First-principles data

lead vanadium sulfide (PbVS3) (No. 194) was studied in PW91, where its density of electronic states g(E) within roughly 0.2 eV on either side of the Fermi level equals 0.690 states/eV per atom.
Within DFT (r2SCAN), L10 NiZn (+3% biaxial strain in (001), no Poisson relaxation) is found to have a density of electronic states g(E) within roughly 0.2 eV on either side of the Fermi level of 0.311 states/eV per atom and an average vF of 7.316 10⁵ m/s.